Simulation summary

With r2SCAN, we obtain for a (11-20)-oriented CdIn4P4Se surface in R3m, No. 160 (8.4-Å-thick slab) a VBM depth below vacuum of 5.52 eV.
With PBEsol, we obtain for Ag_Rh in ScHfRhZn in F-43m, No. 216 (1 of 8 replaced) a DOS within ~0.4 eV of E_F of 0.715 states/eV per atom.
Calculations on Fe2BiSb3F16 in Cm, No. 8 with PET-OMat-S (machine-learned potential) yield a transverse sound velocity v_t of the polycrystalline aggregate of 1.828 km s⁻¹ and a Debye temperature (elastic) of 242.8 K.
Calculations on Ca_Ir^{0} in Ca2TiIr3 in P63/mmc, No. 194 (cell size N_atoms = 36) with mBEEF yield a DOS within ~0.4 eV of E_F of 0.619 states/eV per atom.
Calculations on the (110) surface of IrCoGa2 in P4/mmm (4.2 Å film) with HISS yield a net spin moment of 0.35 Bohr magnetons per atom.
With PBEsol, we obtain for a thin film exposing the (10-11) face of SrZn2 (≈14 Å thick, Sr → Eu substitution at the outermost Sr sites) a net spin moment of 0.98 Bohr magnetons per atom.
Calculations on Si_Mo (6-fold site) in Mo3B2 in P4/mbm, No. 127 (1 of 18 replaced) with HSE06 yield a DOS within ~0.4 eV of E_F of 0.376 states/eV per atom.
With PBEsol, we obtain for Sr_Ca (site 1 of 2) in Ca4SmB3O10 in Cm, No. 8 (1 of 8 replaced) a total spin moment m_s of the cell of 10 μB and a maximum local spin moment of 4.906 μB.
With r2SCAN, we obtain for a (100)-oriented Sr2Zn3As2O2 surface in I4/mmm, No. 139 (6.1-Å-thick slab) an EA of 3.32 eV.
Calculations on a (10-10)-oriented HfNiGa surface in P-62m, No. 189 (5.9-Å-thick slab) with PBEsol yield a work function φ of 4.08 eV.
Calculations on HfTeHI in R3m, No. 160 with HSE06+D3(BJ) yield a theoretical bandgap of 2.04 eV.
Calculations on a (11-20)-oriented Zr2TaMoC4 surface in R3m, No. 160 (6.4-Å-thick slab) with HSE06 (remark: doubtful: it includes the strain energy of another functional's geometry) yield an E_surf of 3.10 J m-2.